Calculated properties

RPBE at r2SCAN's lattice predicts that Y on the Zr site adjacent to interstitial H (Y<sub>Zr</sub>–H<sub>i</sub>) in ordered Hf<sub>0.5</sub>Zr<sub>0.5</sub>O<sub>2</sub> [#7] (polar orthorhombic phase, Hf and Zr in alternate (001) planes, charge -2, C1 symmetry, local vibrational mode: the highest of 3) has a harmonic vibrational frequency (96-site supercell, single k-point) of 1456 cm-1. r2SCAN+rVV10 predicts that polar orthorhombic (Pca21) HfO2 with Al on 6.25% of the cation sites and compensating vacancies on 1.56% of the O sites, with the dopants filling adjacent cation planes in turn, normal to the polar phase's b axis (stress-free, Hf30Al2O63 cell) (remark: not checked against measurements) has a Hill bulk modulus, B<sub>H</sub> of 203 GPa and a G<sub>VRH</sub> of 104 GPa. r2SCAN-D4//ωB97X-D3(BJ) gives the gas-phase ligand exchange Ru(C2H5)Cp(CO)2 + Al(CH3)2Cl → RuCpCl(CO)2 + Al(C2H5)(CH3)2 (remark: not checked against measurements) an enthalpy change from reactants to products at 298 K of 97.7 kJ mol⁻¹. r2SCAN+rVV10 gives tetragonal (P42/nmc) ZrO2 with Gd on 6.25% of the cation sites, Ge on 3.12% of the cation sites and compensating vacancies on 1.56% of the O sites (stress-free, one quasi-random Zr29Gd2GeO63 cell) a ρ of 6.215 g cm⁻³ and an effective IR-active phonon frequency of 247 cm-1.